Relaxed structures from a DFT study of one triplet O2 molecule in amorphous Ta3N5

They can include metastable forms, forms that only their symmetry keeps from distorting, and reference structures, such as a clean host or a free molecule. Many lattices were held, and may come from another functional. Learned potentials proposed many of the starting structures, and made any amorphous part.

A cell of the film with one added O2 (70 N, 2 O and 42 Ta atoms, net moment 2 μB), relaxed in r2SCAN+rVV10:
114
Lattice="11.4739 -0.0054 -0.1285 -0.0057 10.9407 -0.2157 -0.1286 -0.2214 11.2567" pbc="T T T"
N 1.331 8.063 -0.16
Ta 4.021 4.315 -0.057
Ta 6.945 4.993 0.085
N 3.863 7.175 0.257
N 10.667 3.25 0.506
N 10.264 10.421 0.518
Ta 2.227 1.639 0.558
Ta 11.055 8.612 0.557
N 6.344 0.542 0.856
N 9.938 7.024 0.903
N 7.566 3.304 1.012
N 7.11 6.656 1.045
N 5.724 8.732 0.986
N 2.629 3.486 1.058
Ta 10.654 1.39 1.215
Ta 10.975 5.11 1.171
N 3.408 0.403 1.476
N 5.042 4.989 1.466
N 1.279 5.905 1.453
Ta 2.374 7.533 1.53
O 8.37 9.234 1.554
Ta 5.162 10.425 1.732
N 0.905 1.117 2.169
O 8.136 10.261 2.188
Ta 5.35 7.016 2.253
N 0.772 8.93 2.35
N 3.49 9.034 2.486
Ta 1.994 10.512 2.576
N 9.456 4.948 2.742
Ta 8.44 6.784 2.67
N 9.467 1.639 2.75
Ta 8.353 3.215 2.834
Ta 2.25 4.643 2.804
N 0.361 4.116 2.87
N 3.402 6.443 2.982
Ta 5.355 4.026 3.245
N 6.697 5.693 3.359
N 6.589 2.526 3.54
N 3.621 3.268 3.557
N 5.724 10.565 3.611
N 7.558 8.144 3.684
N 10.168 7.488 3.846
N 5.234 7.649 4.292
Ta 10.785 4.299 4.365
Ta 3.386 8.326 4.355
Ta 0.061 8.722 4.376
N 2.052 10.313 4.47
N 10.467 10.394 4.517
Ta 10.059 1.398 4.741
N 9.017 3.28 4.847
N 1.976 4.707 4.81
Ta 5.956 1.29 4.953
N 1.705 7.534 4.953
Ta 6.637 9.195 4.993
N 0.119 2.498 5.092
N 5.118 4.652 5.099
Ta 6.262 6.239 5.396
N 8.207 5.816 5.475
N 4.106 1.647 5.617
Ta 3.49 3.734 5.694
N 11.057 5.51 5.853
Ta 9.654 6.973 5.908
N 4.124 9.363 5.917
N 7.073 0.068 6.084
N 8.52 8.741 6.093
Ta 3.128 0.139 6.224
Ta 1.668 6.026 6.19
N 6.849 2.506 6.332
N 11.231 8.489 6.298
Ta 9.941 10.101 6.492
Ta 7.94 4.004 6.633
N 9.81 1.209 6.691
N 6.195 8.054 6.743
N 3.526 5.798 6.769
Ta 0.414 2.336 7.089
N 1.561 0.821 7.244
N 1.666 3.829 7.19
N 6.486 5.262 7.271
Ta 7.803 1.244 7.65
N 4.337 3.324 7.8
N 9.531 7.006 7.948
Ta 4.634 8.95 7.865
Ta 7.704 8.512 8.09
N 11.264 10.323 8.122
N 3.856 -0.028 8.215
N 8.587 3.09 8.177
Ta 4.799 5.195 8.172
N 8.623 10.283 8.238
N 1.08 6.487 8.268
Ta 0.184 8.318 8.393
N 11.249 2.937 8.682
N 2.07 8.974 8.802
Ta 4.561 1.77 8.927
N 4.285 7.307 8.869
Ta 0.992 4.64 8.952
Ta 1.756 0.015 9.086
N 6.46 1.187 9.052
N 6.054 9.21 9.159
N 2.673 4.992 9.825
Ta 9.366 6.544 9.841
N 7.628 7.395 9.818
N 10.411 8.476 9.849
Ta 10.116 10.609 9.786
Ta 9.77 3.338 9.902
Ta 2.572 7.086 9.874
N 2.862 1.564 10.003
N 5.487 5.454 10.088
N 8.401 4.785 10.217
N 10.959 5.098 10.185
N 9.056 1.315 10.501
Ta 5.755 7.588 10.474
N 0.554 0.501 10.675
N 5.226 2.774 10.684
Ta 6.945 1.584 11.008

A cell of the film with one added O2 (70 N, 2 O and 42 Ta atoms, net moment 2 μB), relaxed in r2SCAN+rVV10:
114
Lattice="11.4739 -0.0054 -0.1285 -0.0057 10.9407 -0.2157 -0.1286 -0.2214 11.2567" pbc="T T T"
Ta 4.03 4.278 -0.064
N 1.313 8.035 -0.138
Ta 6.942 4.97 0.079
O 7.936 9.267 0.23
N 3.877 7.219 0.264
N 10.696 3.23 0.5
Ta 2.215 1.639 0.568
Ta 11.026 8.602 0.611
N 10.317 10.411 0.66
N 9.882 7.021 0.944
N 5.67 8.767 0.925
N 6.28 0.646 1.014
N 7.588 3.283 1.006
N 7.086 6.664 0.994
N 2.628 3.492 1.068
Ta 10.959 5.076 1.193
Ta 10.694 1.372 1.271
N 3.387 0.409 1.502
N 5.049 4.973 1.452
N 1.251 5.927 1.517
Ta 2.363 7.536 1.547
Ta 5.126 10.452 1.77
N 0.924 1.149 2.248
Ta 5.351 7.029 2.216
N 0.794 8.904 2.372
N 3.494 9.036 2.503
Ta 8.455 6.823 2.635
Ta 1.98 10.507 2.597
N 9.445 1.619 2.772
Ta 8.362 3.21 2.841
N 0.374 4.056 2.85
Ta 2.244 4.631 2.805
N 9.481 4.933 2.751
N 3.448 6.435 2.984
Ta 5.353 4.054 3.251
N 7.699 8.418 3.347
N 6.679 5.783 3.36
N 6.589 2.567 3.562
N 3.635 3.268 3.571
N 5.721 10.598 3.631
N 10.178 7.491 3.866
N 5.33 7.738 4.247
Ta 10.823 4.269 4.364
Ta 3.411 8.312 4.358
Ta 0.081 8.726 4.398
N 2.029 10.291 4.486
N 10.488 10.4 4.529
Ta 10.05 1.387 4.753
N 1.95 4.687 4.809
Ta 6.772 9.222 4.847
N 9.029 3.3 4.861
N 1.717 7.509 4.928
Ta 5.945 1.316 4.966
N 0.123 2.471 5.101
N 5.11 4.641 5.117
Ta 6.197 6.247 5.415
N 8.151 5.894 5.48
N 4.081 1.629 5.646
Ta 3.472 3.715 5.696
N 11.052 5.499 5.846
Ta 9.672 6.97 5.878
N 4.025 9.325 5.947
N 7.11 0.089 6.036
N 8.547 8.746 6.026
Ta 1.666 6.029 6.189
Ta 3.089 0.122 6.255
N 11.261 8.505 6.314
N 6.831 2.516 6.358
Ta 9.961 10.109 6.511
Ta 7.933 4.013 6.624
N 9.829 1.215 6.714
N 3.534 5.804 6.742
N 6.204 8.09 6.661
Ta 0.41 2.328 7.107
N 1.675 3.823 7.195
N 1.52 0.786 7.282
N 6.477 5.267 7.291
Ta 7.816 1.243 7.645
N 4.335 3.309 7.819
Ta 4.633 8.943 7.839
N 9.622 7.043 7.944
Ta 7.687 8.489 8.014
N 3.848 -0.049 8.232
N 8.6 3.108 8.157
Ta 4.787 5.183 8.17
N 8.606 10.27 8.17
N 11.208 10.306 8.207
N 1.096 6.494 8.265
Ta 0.123 8.295 8.425
N 11.269 2.941 8.699
N 2.027 8.97 8.85
Ta 4.571 1.742 8.93
N 4.286 7.301 8.857
Ta 0.999 4.648 8.959
Ta 1.716 -0.004 9.139
N 6.475 1.17 9.06
N 6.071 9.177 9.11
N 7.571 7.244 9.631
Ta 9.369 6.543 9.833
Ta 9.773 3.326 9.905
N 2.667 4.999 9.852
Ta 2.561 7.107 9.886
N 10.355 8.454 9.918
Ta 10.018 10.576 9.851
N 2.874 1.549 10.029
N 5.462 5.411 10.086
N 10.957 5.114 10.186
N 8.419 4.767 10.251
Ta 5.765 7.555 10.413
N 9.082 1.352 10.466
N 0.545 0.476 10.745
N 5.246 2.734 10.697
O 7.964 10.042 10.698
Ta 6.942 1.543 11.04

A cell of the film with one added O2 (70 N, 2 O and 42 Ta atoms, net moment 2 μB), relaxed in r2SCAN+rVV10:
114
Lattice="11.496 -0.0152 -0.0199 -0.0121 10.8739 -0.235 -0.017 -0.2345 10.8884" pbc="T T T"
N 4.504 7.473 -0.015
N 0.666 0.658 0.312
Ta 2.403 1.898 0.414
O 9.428 7.103 0.445
N 1.035 3.438 0.459
Ta 2.505 7.944 0.453
N 4.509 1.341 0.666
Ta 10.254 3.761 0.76
N 8.334 4.404 0.845
Ta 6.721 1.035 0.935
Ta 10.237 0.515 1.012
N 9.306 9.569 1.215
N 6.806 7.162 1.298
N 0.866 8.445 1.454
Ta 1.792 4.933 1.609
O 9.458 6.727 1.637
N 3.408 9.456 1.585
Ta 5.148 8.319 1.813
N 6.04 10.071 1.816
N 8.555 1.367 1.857
N 2.316 1.083 2.228
N 2.799 6.613 2.236
Ta 1.309 10.246 2.207
Ta 4.239 0.445 2.332
Ta 7.036 5.292 2.255
N 0.18 5.633 2.28
N 10.643 3.215 2.685
N 11.012 0.12 2.842
N 6.039 1.511 2.848
N 5.293 4.613 2.892
N 2.26 3.944 3.223
Ta 0.925 7.404 3.197
Ta 9.638 9.612 3.226
N 5.026 7.359 3.533
Ta 9.153 2.304 3.594
N 7.738 3.65 3.563
N 10.548 7.95 3.597
N 7.652 6.288 3.81
Ta 3.75 5.754 3.868
N 7.774 9.014 3.883
N 1.589 9.312 3.912
Ta 6.752 -0.059 4.017
Ta -0.002 4.487 4.106
N 3.918 1.403 4.208
Ta 5.723 3.04 4.176
N 8.725 0.487 4.647
N 1.709 6.124 4.593
N 5.321 9.81 4.617
N 10.232 5.724 4.682
Ta 2.559 2.671 4.837
Ta 6.436 7.942 4.784
N 4.127 4.02 5.161
Ta 8.281 5.064 5.188
N 10.655 9.704 5.241
N 9.977 3.122 5.296
N 1.016 1.149 5.454
N 6.233 1.358 5.467
Ta 10.256 7.574 5.637
Ta 1.096 10.084 5.669
N 3.958 6.465 5.842
N 6.722 3.781 5.917
N 1.066 3.914 5.86
Ta 4.419 0.425 5.966
N 6.727 6.216 6.082
Ta 9.161 10.565 6.229
N 0.512 7.695 6.381
Ta 11.374 2.365 6.455
N 3.047 9.909 6.458
N 3.211 2.054 6.63
Ta 1.865 5.859 6.569
Ta 5.192 4.885 6.735
N 8.808 8.604 6.715
N 6.137 8.634 6.835
N 9.246 6.036 6.863
Ta 6.704 2.22 7.274
Ta 4.301 7.705 7.361
Ta 7.657 7.162 7.549
N 10.23 0.933 7.577
N 7.612 0.272 7.699
N 0.715 9.973 7.826
N 5.103 0.806 7.936
N 2.507 7.352 7.924
N 2.987 4.575 7.95
N 0.434 5.701 8.097
N 5.468 3.501 8.214
N 8.236 2.89 8.304
Ta 3.764 2.34 8.404
N 0.612 2.575 8.408
N 5.184 6.278 8.354
Ta 6.254 9.867 8.416
Ta 0.645 7.989 8.451
Ta 2.771 9.997 8.481
Ta 10.041 5.805 8.758
N 4.493 9.204 8.88
N 7.956 5.718 9.146
Ta 0.187 0.738 9.225
N 10.297 7.662 9.192
Ta 8.568 1.121 9.32
N 7.226 8.188 9.284
N 2.467 0.891 9.401
Ta 1.149 4.194 9.414
N 9.973 10.413 9.645
Ta 3.886 5.188 9.718
N 1.83 8.779 9.846
Ta 7.37 3.935 9.956
N 3.191 3.344 10.148
N 7.44 10.435 10.147
N 10.777 4.674 10.168
Ta 8.935 8.921 10.271
N 7.052 2.018 10.376
Ta 6.315 6.69 10.353
N 10.05 1.942 10.538
N 5.722 4.747 10.622
N 2.165 5.764 10.574

A cell of the film with one added O2 (70 N, 2 O and 42 Ta atoms, net moment 2 μB), relaxed in r2SCAN+rVV10:
114
Lattice="11.496 -0.0152 -0.0199 -0.0121 10.8739 -0.235 -0.017 -0.2345 10.8884" pbc="T T T"
N 4.534 7.477 0.003
N 0.583 0.761 0.247
Ta 2.385 1.879 0.34
N 1.066 3.447 0.401
Ta 2.536 7.802 0.486
N 4.552 1.074 0.551
Ta 10.346 3.899 0.838
Ta 6.598 1.032 0.905
N 8.467 4.6 0.918
Ta 10.231 0.548 1.016
O 4.861 3.388 1.138
N 6.948 7.208 1.213
N 9.356 9.495 1.153
N 0.88 8.359 1.481
O 3.642 3.328 1.58
Ta 1.836 4.813 1.662
N 3.431 9.325 1.719
Ta 5.211 8.336 1.809
N 6.057 10.078 1.848
N 2.299 0.922 2.046
N 8.449 1.183 2.035
N 0.124 5.523 2.17
N 2.818 6.501 2.242
Ta 4.175 0.338 2.344
Ta 7.202 5.499 2.303
Ta 1.315 10.094 2.286
N 10.679 3.089 2.685
N 11.046 0.09 2.813
N 5.872 1.571 2.864
N 5.453 4.817 2.963
Ta 0.747 7.252 3.17
Ta 9.617 9.645 3.203
N 2.052 3.859 3.355
N 7.825 3.703 3.525
N 5.1 7.389 3.524
N 10.462 7.954 3.538
Ta 9.174 2.281 3.588
N 7.877 6.392 3.847
N 7.778 9.09 3.837
Ta 3.793 5.787 3.883
Ta 6.77 0.056 4.001
N 1.53 9.203 3.975
Ta 5.929 3.171 4.11
Ta 0.034 4.398 4.132
N 3.543 1.062 4.24
N 1.686 6.108 4.568
N 5.387 9.838 4.623
N 8.692 0.551 4.74
N 10.393 5.771 4.711
Ta 6.491 8.007 4.774
Ta 2.533 2.597 4.918
N 4.219 3.974 5.08
Ta 8.435 5.089 5.226
N 10.61 9.727 5.216
N 9.952 3.206 5.309
N 6.093 1.451 5.42
N 0.931 1.147 5.509
Ta 10.247 7.633 5.616
Ta 1.05 10.042 5.689
N 3.969 6.483 5.806
Ta 4.367 0.328 5.902
N 6.871 3.817 5.918
N 1.058 3.91 5.911
N 6.768 6.247 6.014
Ta 9.15 10.599 6.275
N 0.478 7.754 6.397
Ta 11.335 2.399 6.483
N 3.02 9.877 6.473
N 3.22 2.041 6.647
Ta 5.252 4.922 6.636
Ta 1.808 5.945 6.559
N 8.815 8.635 6.767
N 6.149 8.653 6.807
N 9.268 6.081 6.862
Ta 6.707 2.26 7.235
Ta 4.315 7.733 7.316
Ta 7.642 7.179 7.529
N 10.195 0.981 7.604
N 7.598 0.341 7.695
N 0.662 9.934 7.848
N 2.869 4.773 7.919
N 2.498 7.504 7.88
N 5.121 0.743 7.961
N 5.375 3.495 8.037
N 0.412 5.803 8.092
N 5.202 6.289 8.286
Ta 3.841 2.191 8.379
N 0.596 2.576 8.414
N 8.207 2.945 8.353
Ta 6.266 9.906 8.393
Ta 0.616 7.981 8.52
Ta 2.756 9.89 8.513
Ta 10.025 5.841 8.809
N 4.516 9.2 8.868
N 7.984 5.779 9.131
Ta 0.185 0.712 9.175
Ta 1.17 4.205 9.34
N 7.216 8.216 9.261
N 2.434 0.815 9.361
Ta 8.55 1.204 9.382
N 10.304 7.64 9.432
Ta 3.893 5.134 9.609
N 9.934 10.499 9.638
N 1.818 8.719 9.924
N 3.186 3.291 9.958
Ta 7.513 3.995 10.039
N 10.794 4.666 10.11
N 7.398 10.501 10.115
Ta 8.918 8.983 10.227
Ta 6.321 6.718 10.301
N 7.066 2.132 10.505
N 5.787 4.757 10.458
N 2.225 5.702 10.575
N 9.902 2.046 10.69

A cell of the film with one added O2 (70 N, 2 O and 42 Ta atoms, net moment 2 μB), relaxed in r2SCAN+rVV10:
114
Lattice="11.1977 0.3115 -0.0733 0.3127 11.1717 0.2316 -0.0742 0.232 11.2453" pbc="T T T"
Ta 9.12 6.059 0.209
N 5.827 2.729 0.289
Ta 3.953 8.38 0.323
N 0.806 2.827 0.503
Ta 3.337 5.065 0.639
N 7.172 5.226 0.573
Ta 7.962 0.301 0.724
N 6.851 10.107 1.02
N 1.514 0.488 1.144
N 10.851 7.095 1.124
Ta 11.408 11.049 1.065
N 8.158 7.523 1.33
N 9.774 1.226 1.445
N 3.849 6.659 1.515
Ta 10.429 3.511 1.824
Ta 2.334 2.284 1.858
N 3.712 3.667 1.905
Ta 9.636 8.589 2.046
Ta 5.213 10.467 2.071
N 4.061 1.07 2.196
Ta 5.557 2.518 2.153
N 0.524 9.124 2.182
N 7.211 1.339 2.304
N 9.311 5.095 2.273
N 3.745 9.097 2.273
N 0.855 4.186 2.728
Ta 7.473 5.894 2.674
N 6.388 4.205 2.863
Ta 0.424 6.072 3.124
N 9.151 10.201 3.087
Ta 9.019 1.06 3.406
Ta 2.024 9.14 3.381
N 10.446 2.509 3.495
N 6.211 7.352 3.502
Ta 4.236 6.821 3.608
N 2 7.105 3.712
N 9.803 7.54 3.703
N 2.148 2.04 3.82
N 5.47 10.464 4.072
Ta 3.707 0.804 4.32
N 4.227 5.191 4.5
N 5.205 2.204 4.606
N 2.423 10.716 4.553
Ta 6.725 3.656 4.725
N 7.815 5.388 4.744
N 8.113 2.262 4.776
Ta 0.549 3.372 4.758
Ta 6.073 8.856 4.893
Ta 9.724 9.291 4.927
N 0.293 5.545 5.004
N 0.633 8.937 4.999
N 4.199 8.12 5.152
N 10.191 11.342 5.303
Ta 9.511 5.918 5.592
N 7.966 9.237 5.698
N 10.121 4.032 5.862
N 2.092 3.67 5.954
Ta 1.164 7.272 6.014
Ta 0.899 10.745 5.998
N 0.453 1.617 6.108
Ta 9.448 2.181 6.232
N 3.381 1.039 6.319
Ta 3.663 4.75 6.301
N 10.335 7.832 6.41
N 5.705 4.018 6.46
Ta 5.005 2.012 6.731
N 6.447 0.693 6.814
N 2.896 6.394 6.835
N 5.71 9.133 6.909
Ta 4.111 7.995 7.241
N 2.184 8.763 7.151
Ta 1.99 2.212 7.354
N 8.144 3.123 7.416
N 8.696 5.999 7.378
Ta 7.298 10.058 7.468
Ta 6.941 5.1 7.563
N 8.914 0.599 7.774
O 0.422 6.081 7.754
N 0.416 10.468 7.841
N 3.64 3.318 7.942
N 5.652 6.493 8.062
O 1.017 5.024 8.329
Ta 9.673 7.425 8.412
Ta 7.458 1.671 8.473
N 8.744 9.17 8.703
N 2.426 0.453 8.768
N 5.381 1.631 8.854
Ta 1.915 9.57 8.939
N 0.746 2.629 8.996
N 3.977 9.195 9.002
N 11.281 8.682 9.179
Ta 10.222 10.505 9.17
N 6.76 4.262 9.315
N 6.573 10.261 9.417
Ta 4.659 10.941 9.574
Ta 4.517 3.177 9.829
N 10.403 6.273 9.896
N 8.018 7.126 9.899
Ta 6.053 6.345 10.147
Ta 0.153 4.118 10.189
Ta 1.529 1.357 10.321
N 7.906 1.694 10.424
N 4.431 5.193 10.384
N 0.495 10.968 10.444
Ta 7.526 9.067 10.649
N 3.169 2.387 10.834
Ta 0.673 7.18 10.817
N 2.145 8.474 10.752
Ta 7.505 3.68 10.933
N 1.572 5.459 10.859
N 5.692 8.034 10.928
N 9.498 4.195 11.104
N 9.332 10.113 11.348
N 4.299 10.616 11.4

A cell of the film with one added O2 (70 N, 2 O and 42 Ta atoms, net moment 2 μB), relaxed in r2SCAN+rVV10:
114
Lattice="10.7247 0.0103 0.0659 0.0108 11.0006 0.3169 0.0662 0.3231 11.3096" pbc="T T T"
Ta 7.258 3.917 0.336
N 9.639 0.564 0.396
Ta 3.165 8.053 0.351
Ta 1.524 5.671 0.503
N 1.154 2.543 0.602
N 5.701 5.391 0.744
N 10.248 5.996 0.682
Ta 7.029 7.122 0.669
N 6.308 0.1 0.827
N 5.299 8.112 0.8
N 3.134 4.242 0.878
Ta 8.092 10.368 1.197
Ta 5.187 1.555 1.495
N 8.823 3.486 1.601
N 3.602 9.644 1.614
N 2.896 6.677 1.736
N 1.309 10.862 1.678
N 9.816 9.239 1.912
N 3.26 1.501 2.007
N 8.074 6.526 2.186
Ta 4.344 5.53 2.27
N 0.95 4.77 2.368
Ta 9.751 5.222 2.47
N 6.351 2.926 2.553
Ta 2.056 3.189 2.56
Ta 10.5 0.286 2.656
N 8.422 0.578 2.701
N 7.166 9.124 2.666
Ta 5.138 8.886 2.751
N 0.265 2.061 3.1
Ta 8.875 8.151 3.16
Ta 8.236 2.457 3.29
Ta 2.724 10.612 3.29
N 5.126 6.947 3.406
N 5.27 10.92 3.536
N 3.875 4.191 3.63
N 10.075 6.695 3.856
N 3.566 9.08 4.235
N 0.898 10.245 4.215
N 9.267 3.962 4.253
Ta 7.037 10.675 4.273
Ta 5.588 3.232 4.556
N 3.201 0.584 4.734
N 6.979 1.75 4.737
N 1.946 2.997 4.711
N 2.475 6.54 4.807
N 8.737 9.301 4.805
N 5.969 8.78 5.147
N 9.664 0.968 5.224
Ta 10.702 2.764 5.218
Ta 0.593 6.686 5.235
Ta 4.304 7.386 5.171
N 6.733 4.4 5.403
Ta 2.773 4.719 5.581
Ta 4.521 10.262 5.831
N 0.531 4.851 5.901
Ta 10.445 10.114 5.867
N 4.266 3.14 6.151
Ta 8.63 4.882 6.181
Ta 2.861 1.727 6.302
N 4.554 5.826 6.311
N 0.08 8.146 6.35
N 6.502 10.829 6.274
Ta 7.534 8.645 6.42
N 7.994 6.792 6.503
Ta 8.02 1.128 6.623
N 9.002 2.971 6.649
N 3.781 8.56 6.978
N 1.035 2.251 7.058
N 3.873 0.218 7.181
N 8.849 9.983 7.318
Ta 5.544 4.373 7.429
N 0.953 10.46 7.499
N 2.512 5.176 7.639
N 6.673 2.385 7.745
N 7.434 4.776 7.936
N 9.886 4.932 8.112
Ta 3.438 6.766 8.249
Ta 0.887 4.103 8.251
N 6.828 8.604 8.295
Ta 2.875 9.768 8.338
N 8.862 0.999 8.44
Ta 10.763 8.604 8.383
Ta 0.146 0.779 8.606
O 3.268 2.114 8.564
Ta 7.262 6.693 8.636
N 1.803 7.984 8.623
Ta 8.58 3.177 8.718
N 5.33 6.187 8.759
N 9.288 7.502 8.994
N 4.767 3.732 9.099
Ta 7.994 9.983 9.219
N 10.56 2.624 9.432
O 2.425 2.698 9.474
N 6.396 11.091 9.531
Ta 5.8 2.071 9.608
N 10.091 9.985 9.829
N 1.022 5.149 10.019
N 3.893 9.42 9.974
Ta 9.898 5.942 10.084
N 1.576 11.196 10.287
N 7.545 2.552 10.394
N 3.285 6.585 10.372
N 9.012 4.263 10.489
N 7.667 6.199 10.572
Ta 4.432 4.958 10.678
N 4.34 1.073 10.795
Ta 5.378 10.283 11.006
N 7.675 9.273 11.138
Ta 2.421 1.413 11.352
Ta 10.113 2.775 11.396
N 5.523 3.243 11.423
N 1.273 8.307 11.461
Ta 0.401 9.981 11.509

A cell of the film (70 N and 42 Ta atoms), relaxed in r2SCAN+rVV10:
112
Lattice="10.7247 0.0103 0.0659 0.0108 11.0006 0.3169 0.0662 0.3231 11.3096" pbc="T T T"
Ta 2.482 0.797 0.227
Ta 10.232 2.477 0.194
Ta 7.26 3.889 0.313
Ta 3.181 8.02 0.286
N 9.65 0.635 0.373
N 1.423 2.403 0.466
Ta 1.52 5.714 0.495
Ta 7.027 7.088 0.647
N 5.708 5.367 0.692
N 10.239 6.069 0.696
N 6.35 0.166 0.78
N 5.299 8.089 0.799
N 3.143 4.305 0.886
Ta 8.117 10.408 1.189
Ta 5.236 1.593 1.508
N 3.657 9.748 1.527
N 8.817 3.504 1.616
N 2.908 6.731 1.731
N 1.288 10.74 1.784
N 9.802 9.254 1.911
N 3.336 1.487 2.098
Ta 4.333 5.499 2.205
N 8.05 6.535 2.184
N 0.915 4.725 2.277
N 6.369 2.941 2.52
Ta 2.094 3.174 2.488
Ta 9.737 5.232 2.466
N 8.416 0.551 2.705
Ta 5.132 8.896 2.731
N 7.148 9.145 2.669
Ta 10.48 0.249 2.76
N 0.252 2.071 2.953
Ta 8.853 8.161 3.16
Ta 8.272 2.438 3.289
N 5.102 6.929 3.368
Ta 2.729 10.571 3.355
N 3.876 4.188 3.607
N 5.278 10.888 3.551
N 10.065 6.7 3.858
N 3.566 9.045 4.22
N 9.275 3.968 4.251
N 0.922 10.255 4.305
Ta 7.035 10.677 4.301
Ta 5.57 3.249 4.527
N 3.224 0.551 4.742
N 6.991 1.81 4.711
N 1.911 2.992 4.653
N 2.437 6.527 4.803
N 8.72 9.289 4.817
N 9.682 0.992 5.137
Ta 4.331 7.353 5.112
Ta 10.674 2.787 5.21
N 5.931 8.713 5.16
Ta 0.564 6.684 5.267
N 6.664 4.478 5.367
Ta 2.729 4.723 5.59
N 0.557 4.843 5.934
Ta 10.391 10.142 5.919
Ta 4.556 10.236 5.877
N 4.234 3.152 6.125
Ta 8.47 4.872 6.137
Ta 2.862 1.715 6.227
N 6.513 10.79 6.291
N 4.523 5.856 6.362
N 0.091 8.16 6.38
Ta 7.48 8.659 6.444
N 8.068 6.814 6.553
Ta 7.864 1.197 6.681
N 9.044 3.006 6.664
N 3.779 8.628 6.997
N 1.122 2.279 7.11
N 3.856 0.326 7.246
N 8.829 9.977 7.346
Ta 5.444 4.349 7.477
N 0.924 10.485 7.52
N 6.589 2.362 7.682
N 2.468 5.262 7.654
N 7.368 4.717 7.921
Ta 0.824 4.185 8.205
N 9.832 4.986 8.152
Ta 3.463 6.815 8.238
N 6.8 8.546 8.322
N 8.914 1.06 8.413
Ta 10.77 8.616 8.407
Ta 2.868 9.822 8.366
Ta 0.173 0.831 8.628
Ta 7.325 6.652 8.614
N 1.82 8.029 8.647
Ta 8.631 3.187 8.732
N 5.323 6.083 8.82
N 4.513 3.574 9.04
N 9.272 7.536 9.06
Ta 8.013 9.943 9.219
N 10.708 2.679 9.47
N 6.455 11.084 9.521
Ta 5.736 2.035 9.569
N 3.957 9.417 9.944
N 10.093 10.014 9.852
N 1.02 5.148 10.043
Ta 9.88 5.941 10.141
N 7.444 2.639 10.296
N 1.615 11.23 10.293
N 3.288 6.599 10.366
N 9.101 4.191 10.561
Ta 4.427 4.912 10.596
N 7.69 6.126 10.565
N 4.344 1.016 10.7
Ta 5.436 10.234 11.007
N 7.649 9.272 11.162
N 5.453 3.239 11.382
N 1.277 8.317 11.451
Ta 0.397 9.978 11.518

A cell of the film with one added O2 (70 N, 2 O and 42 Ta atoms, net moment 2 μB), relaxed in r2SCAN+rVV10:
114
Lattice="11.3758 0.2414 0.0358 0.2386 11.1395 0.1394 0.037 0.1371 11.4071" pbc="T T T"
N 6.371 9.237 0.258
N 1.232 4.608 0.388
N 2.965 8.197 0.415
N 11.352 1.887 0.59
N 6.718 4.986 1.016
N 3.862 4.472 1.07
N 9.047 7.042 1.095
Ta 1.694 1.135 1.198
Ta 10.866 7.393 1.157
N 5.191 7.204 1.348
N 10.029 4.329 1.511
O 5.089 1.728 1.626
O 4.355 0.753 1.814
N 8.094 1.664 1.83
Ta 9.622 10.582 1.816
N 10.974 9.189 1.863
Ta 8.273 5.489 1.979
Ta 2.099 4.649 2.118
Ta 3.47 8.034 2.256
Ta 6.489 8.452 2.304
N 8.092 9.686 2.305
N 2.201 2.655 2.396
Ta 5.148 5.455 2.468
N 0.253 5.923 2.494
N 1.289 0.238 2.893
N 3.099 6.204 2.862
N 4.83 9.348 2.911
N 7.13 6.596 3.172
Ta 7.295 2.434 3.445
N 5.818 3.757 3.393
N 1.92 8.557 3.367
Ta 10.674 4.316 3.476
N 8.602 4.054 3.574
N 10.026 11.057 3.704
Ta 0.506 9.905 3.801
Ta 1.156 6.898 4.024
N 6.533 0.542 4.091
Ta 1.768 2.01 4.193
N 1.271 4.376 4.15
N 11.027 2.513 4.302
Ta 8.074 10.28 4.345
N 5.003 6.222 4.533
N 6.809 8.839 4.516
N 3.312 0.652 4.643
Ta 4.949 10.483 4.656
N 11.011 8.186 4.853
N 3.417 3.207 4.984
N 10.075 5.487 5.029
N 8.326 2.191 5.229
Ta 5.16 4.126 5.342
Ta 6.932 6.921 5.263
Ta 10.025 1.037 5.379
N 0.603 10.613 5.607
Ta 8.698 4.089 5.728
N 2.081 6.537 5.667
N 3.974 9.087 5.659
N 7.039 4.963 5.84
Ta 3.927 7.195 5.942
Ta 2.146 4.529 5.988
N 5.624 2.416 6.077
N 8.76 10.86 6.108
Ta 10.259 7.041 6.199
Ta 3.806 1.557 6.412
N 1.736 2.387 6.49
Ta 7.032 0.999 6.557
N 8.408 7.43 6.638
N 5.53 10.957 6.585
N 3.982 5.065 6.849
N 5.812 7.301 6.936
N 10.645 1.41 7.209
N 9.872 3.948 7.334
N 0.799 4.822 7.37
Ta 0.959 10.999 7.517
N 2.955 11.048 7.523
Ta 4.325 9.586 7.678
N 7.466 2.797 7.862
Ta 0.37 2.863 7.855
N 11.102 7.38 7.982
N 3.478 7.785 7.955
Ta 7.204 7.498 8.337
N 7.007 0.433 8.422
N 4.304 1.693 8.508
Ta 4.098 6.014 8.622
Ta 8.759 3.989 8.922
N 1.073 1.201 8.972
N 5.927 9.223 9.002
N 7.648 5.706 9.065
N 0.268 9.908 9.058
Ta 6.15 2.168 9.203
Ta 0.657 5.612 9.204
Ta 10.498 8.578 9.297
N 8.555 8.773 9.361
Ta 2.935 0.764 9.516
N 1.184 3.634 9.587
N 4.808 4.177 9.694
N 2.591 5.839 9.721
N 3.602 9.886 9.78
N 5.507 6.863 9.871
N 9.877 2.553 9.986
N 10.268 5.252 9.968
Ta 7.304 10.226 9.987
Ta 10.986 0.934 10.374
N 7.374 3.4 10.428
Ta 6.342 5.113 10.521
Ta 1.872 9.191 10.546
N 0.301 7.604 10.645
N 6.555 0.934 10.799
Ta 3.011 3.997 10.758
Ta 4.938 8.489 10.839
N 3.008 1.981 11.069
N 9.522 11.186 11.207
Ta 8.165 1.792 11.342
Ta 10.994 3.98 11.294
N 1.56 10.817 11.4
